At the r2SCAN+rVV10 level, KTlCdSe₃ (No. 9) shows a formation enthalpy of -0.77 eV/atom.
According to DFT-PBEsol, the (103) surface of WRe (P4/nmm) has a surface formation energy of 3.52 J m⁻².